DFT (r2SCAN) gives rock salt hafnium mononitride (Fm-3m) (+0.8% [111] uniaxial strain) an intrinsic resistivity at 300 K of 16 μΩ·cm. In the lab, unstrained HfN (fcc, Fm-3m) shows a resistivity of 33 μΩ cm.
DFT (PBEsol) gives LaPtIrGe2 (I-4m2) an intrinsic resistivity at 300 K of 41 μΩ·cm.
DFT (r2SCAN) gives TaZr3C2N2 (P-6m2) an intrinsic resistivity at 300 K of 53 μΩ·cm.
DFT (PBEsol) gives HfCu4Ga (F-43m) an intrinsic resistivity at 300 K of 56 μΩ·cm.